[r2SCAN] Cs₂Cu₃MnO₄ (Ibam, orthorhombic): largest spin moment on one atom = 4.330 μB
[vdW-DF-cx] SrFe₂P₄O₁₄ (P-1, triclinic) (remark: not the ground state): largest spin moment on one atom = 4.092 μB
[PBE+D3(BJ)] WMo₂ReS₈ (P3m1, trigonal), +2.25% biaxial strain in the (0001) plane, other dimensions held: largest spin moment on one atom = 0.385 μB, energy relative to the unstrained cell = 9.768 meV/atom, mean in-plane stress, positive in tension = 4.393 GPa
[PBE] MnZrO₃ (R-3, rhombohedral), +0.8% uniaxial strain along [1-100]: largest spin moment on one atom = 4.404 μB
[PBE+U] La₈Co₄O₁₇ (C2, monoclinic): largest spin moment on one atom = 2.560 μB
[r2SCAN] Rb4NaFeO4 (Pmmn): largest spin moment on one atom = 3.940 μB
[PBE] Ti₃ReS₈ (P-6m2, hexagonal): largest spin moment on one atom = 0.000 μB
[LDA] HgMnTe₂ (P-4m2, tetragonal), +1.5% biaxial strain in the (001) plane, other dimensions held: largest spin moment on one atom = 3.957 μB, energy relative to the unstrained cell = 4.140 meV/atom, mean in-plane stress, positive in tension = 1.407 GPa
[PBE+U] NiHfO₃ (R-3, rhombohedral), spins ferromagnetic: largest spin moment on one atom = 1.811 μB
[PBE] CaVCl₅ (C2/c, monoclinic): largest spin moment on one atom = 1.826 μB
[PBEsol] GdO (R3m, rhombohedral): largest spin moment on one atom = 6.770 μB
[LDA (VWN)+U] CdNiO2 (R-3m): largest spin moment on one atom = 1.755 μB
[HSE06] VWO5 (Pmn21), +2.4% biaxial strain in the (001) plane: largest spin moment on one atom = 1.023 μB
[PBEsol] Ba₃Mn₂O₈ (R-3m, rhombohedral), +1.5% uniaxial strain along [0001], other dimensions held: largest spin moment on one atom = 1.576 μB, energy relative to the unstrained cell = 1.325 meV/atom, uniaxial stress, positive in tension = 2.182 GPa
[HSE06] Rb₂RuF₆ (P-3m1, trigonal): largest spin moment on one atom = 1.238 μB
[r2SCAN] Co₂VO₃F₃ (Pmn2₁, orthorhombic): largest spin moment on one atom = 2.690 μB